Simulation summary

According to PBEsol, hexagonal HfLu [#187] has a ΔE_f of -0.01 eV atom⁻¹.
At the PBE+D3(BJ) level, NbWS2Se2 [P3m1] shows a ΔE_f of -0.86 eV atom⁻¹.
According to PBEsol, Mn6Zn2CSe [P4/mmm] (remark: doubtful) has a ΔE_f of 0.46 eV atom⁻¹.
At the PBE+U level, CsMnTlF6 [Imma] shows a ΔE_f of -2.66 eV atom⁻¹.
At the PBE level, monoclinic Ni3Sn3Bi [#8] shows a ΔE_f of -0.16 eV atom⁻¹.
At the PBE+D3(BJ) level, rhombohedral HfZrTiS6 [#146] shows a ΔE_f of -1.57 eV atom⁻¹.
According to LAK, trigonal RuNi2Si6 [#164] has a ΔE_f of -0.20 eV atom⁻¹.
According to PBEsol, orthorhombic Fe2Pt2PdNi3 [#25] has a ΔE_f of -0.12 eV atom⁻¹.
According to PET-OMAD-S+D3(BJ) (machine-learned potential), monoclinic SnTiI8 [#3] has a ΔE_f of -0.90 eV atom⁻¹.
According to PBE, orthorhombic Mo2CoNi [#47] (remark: doubtful: it includes the strain energy of another functional's geometry) has a ΔE_f of 0.03 eV atom⁻¹.
According to r2SCAN+rVV10, SnZnO2 [P4mm] has a ΔE_f of -1.28 eV atom⁻¹.
According to PBEsol, tetragonal ZnSnSb2 [#122] (remark: doubtful: it includes the strain energy of another functional's geometry) has a ΔE_f of -0.02 eV atom⁻¹.
At the MACE-MPA-0+D3(BJ) (machine-learned potential) level, tetragonal ordered PbHf0.5Zr0.5O3 [#123] shows a ΔE_f of -2.68 eV atom⁻¹.
At the rVV10 level, trigonal ordered SnReSe0.5Te3.5 [#156] shows a ΔE_f of 0.16 eV atom⁻¹.
According to SevenNet-l3i5 (machine-learned potential), rhombohedral Pb4ZrO6 [#167] has a ΔE_f of -1.54 eV atom⁻¹.
According to PBE+D3(BJ), IrTe2 [P-3m1] has a ΔE_f of -0.26 eV atom⁻¹.
At the revPBE level, trigonal LiAgB2Ge2 [#164] (remark: doubtful: it includes the strain energy of another functional's geometry) shows a ΔE_f of 0.30 eV atom⁻¹.
According to PBE+U, cubic Ni2Zn2OF6 [#227] has a ΔE_f of -2.19 eV atom⁻¹.
According to AM05, CdZnAsCl [R3m] (remark: doubtful: it includes the strain energy of another functional's geometry) has a ΔE_f of -0.37 eV atom⁻¹.
According to PET-OMAD-S (machine-learned potential), GaBAs2 [P3m1] has a ΔE_f of 0.04 eV atom⁻¹.
At the r2SCAN level, trigonal SnSi5 [#156] shows a ΔE_f of 0.11 eV atom⁻¹.
According to RPBE, NbTiCr2N2 [P4mm] (remark: doubtful: it includes the strain energy of another functional's geometry) has a ΔE_f of -0.81 eV atom⁻¹.
At the PBE level, orthorhombic ScMnB4 [#55] shows a ΔE_f of -0.70 eV atom⁻¹.
At the rev-vdW-DF2 level, orthorhombic ordered WSe0.5Te1.5 [#44] (ordered Imm2 structure with 36% unlike-atom pairs) shows a ΔE_f of -0.16 eV atom⁻¹.
At the vdW-DF-cx level, monoclinic ordered Cd0.625Hg0.375Te [#6] (ordered Pm structure with 50% unlike-atom pairs) (remark: doubtful: it includes the strain energy of another functional's geometry) shows a ΔE_f of -0.23 eV atom⁻¹.
According to SevenNet-0 (machine-learned potential), hexagonal LiFe6P4 [#187] has a ΔE_f of -0.59 eV atom⁻¹.
At the LDA level, orthorhombic ordered Mg0.5Cd0.5Se0.5Te0.5 [#25] shows a ΔE_f of -0.72 eV atom⁻¹.
According to PBE+U, orthorhombic CsCrFe4O7 [#36] has a ΔE_f of -1.70 eV atom⁻¹.
According to PET-OMAD-S (machine-learned potential), MnP-type IrSi [Pnma] has a ΔE_f of -0.73 eV atom⁻¹. In the lab, it shows a formation enthalpy of -134 kJ/mol (298 K).
According to TPSS, CaZnO2 [Cmmm] (remark: doubtful: it includes the strain energy of another functional's geometry) has a ΔE_f of -2.11 eV atom⁻¹.
According to SevenNet-0 (machine-learned potential), tetragonal VTaNb2N4 [#123] has a ΔE_f of -0.90 eV atom⁻¹.
At the optB88-vdW level, Nb2MoRu9 [P4/mmm] (remark: doubtful: it includes the strain energy of another functional's geometry) shows a ΔE_f of -0.08 eV atom⁻¹.